First-principles data

[r²SCAN+U] calcium vanadium oxide (Ca5V3O13) [P-1]: enthalpy of formation = -2.98 eV/atom
[r²SCAN+rVV10] ordered Mg0.75Cd0.25S [I4/mmm]: enthalpy of formation = -1.45 eV/atom
[r2SCAN meta-GGA] HfZr3Se2 [P4mm]: enthalpy of formation = -0.97 eV/atom
[r2SCAN meta-GGA] tungsten molybdenum nitride (W28Mo3N48) [P31m]: enthalpy of formation = -0.47 eV/atom